Simulation summary

Compound & Symmetry & Theory & Remark & Energy of mixing from NbSe2 and NbS2 in the R3m structure [meV/atom] \\
\hline
Nb2SeS3 & Cm, no. 8 & r2SCAN+D3(BJ)-ATM & doubtful: the cell and its end members may not have kept one structure & -5.460 \\
NbSeS & Pm, no. 6 & rVV10 & doubtful: the cell and its end members may not have kept one structure & -0.567 \\